Calculated properties

crystal & symmetry & theory & highest zone-centre line's slope with pressure [cm⁻¹ per GPa] & highest zone-centre line's Grüneisen parameter & highest Raman-active line's slope with pressure [cm⁻¹ per GPa] & least Grüneisen parameter of a zone-centre line above 50 cm⁻¹ & bulk modulus under hydrostatic pressure [GPa] & highest vibration at Γ, without the longitudinal shift [cm⁻¹] \\
\hline
Cr₅Ge₃ & I4/mcm & r2SCAN & 5.36 & 1.59 & 4.70 & 0.69 & 81 & 273 \\
Ru₂Ir₂BeSi₂ & Pnma & PBEsol & 2.93 & 1.84 & 2.93 & 1.28 & 274 & 436 \\